First-principles data

## CsCl-type nickel monoaluminide, substitutional silver on the nickel site
r2SCAN meta-GGA results
remark: not checked against measurements
isotropic principal value of the elastic dipole (positive if it expands the crystal): 9.1 eV

## diamond cubic elemental silicon in Fd-3m, cobalt substitutional, minimum-energy configuration at every charge state
HSE06 hybrid DFT results
isotropic principal value of the elastic dipole (positive if it expands the crystal) (charge -2, Fermi level at the valence band top): -0.1 eV

## cubic magnesium monoxide in Fm-3m, substitutional cobalt on the magnesium site, minimum-energy configuration at every charge state
HSE06 hybrid DFT results
remark: the spin is unsure; not checked against measurements
isotropic principal value of the elastic dipole (positive if it expands the crystal) (charge +1, Fermi level at the valence band top): -3.9 eV

## B2 ruthenium monoaluminide, substitutional iridium on the ruthenium site
RPBE results
remark: not checked against measurements
isotropic principal value of the elastic dipole (positive if it expands the crystal): 0.0 eV

## zinc-blende gallium monoarsenide, titanium at an interstitial site, in the lowest-energy configuration along its migration path
r2SCAN meta-GGA results
remark: this method missed its lab check
isotropic principal value of the elastic dipole (positive if it expands the crystal) (charge +1, Fermi level at the valence band top): 6.1 eV